Computed values

At the r²SCAN level, ZnAl2GeN4 in I-42m (temperature: 300) shows a κph ∥ c (300 K, BTE, r2SCAN) of 74.62 W m⁻¹ K⁻¹.

According to r2SCAN+rVV10, Be2PoTe in I-42d (temperature: 300) has a κph ∥ c (300 K, BTE, r2SCAN) of 29.26 W m⁻¹ K⁻¹.

At the r2SCAN+rVV10 level, Mg3BeTe4 in P-43m (temperature: 300) shows a κph ∥ c (300 K, BTE, r2SCAN) of 13.45 W m⁻¹ K⁻¹.

According to r2SCAN+rVV10, W3Te4Se2 in C2/c (temperature: 300) has a κph ∥ c (300 K, BTE, r2SCAN) of 2.02 W m⁻¹ K⁻¹.